r2SCAN meta-GGA gives MnNp2N3 (Immm) a calculated band gap with spin-orbit coupling of 0.00 eV.
r2SCAN+rVV10 gives CsHgTe₂ (Cccm) an interband ε2 (0.5 eV) of 8.0, an interband ε2 (0.75 eV) of 6.2, an interband ε2 (1 eV) of 5.2, an interband ε2 (1.25 eV) of 2.2, an interband ε2 (1.5 eV) of 2.6 and an interband ε2 (2 eV) of 3.6.
r2SCAN meta-GGA predicts that CaMg₃In₂ (C2/m) has a reflectance (450 nm) of 71 %, a reflectance (550 nm) of 71 %, a reflectance (633 nm) of 70 % and a reflectance (650 nm) of 69 %.
r2SCAN shifted to the HSE06 gap predicts that SrC₂-II has a refractive index at long wavelengths of 1.85, an electronic permittivity of 3.44, a refractive index at 589 nm of 1.90, a birefringence at long wavelengths of 0.139, a birefringence at 589 nm of 0.158 and a Abbe number of 26.
r2SCAN meta-GGA gives YCo₃Cu₂ (P6/mmm) a formation energy of -0.09 eV per atom.
r2SCAN meta-GGA predicts that CoPd₃ (R3̄m) has a net magnetic moment of 0.76 μB per atom. In experiments on CoPd3 (phase not stated), the saturation moment per atom is 0.84 μB.
r2SCAN meta-GGA gives FeNiPt₆ (P4/mmm) a log moment slope with log volume of 0.96 and a hydrostatic bulk modulus of 244 GPa.
r2SCAN meta-GGA predicts that SrMg₂Pd₂ (I4/mmm) has a mean Bader charge (Sr) of 1.36 e, a mean Bader charge (Mg) of 1.36 e and a mean Bader charge (Pd) of -2.04 e.